Computed values

Formula  Symmetry  Theory  Mean atomic volume [Å³ per atom]
Cs2LiRhCl6  P-3m1  PET-OMAD-S (machine-learned potential)  26
BeCuAgGeSe4  I-4  DFT (PBEsol)  21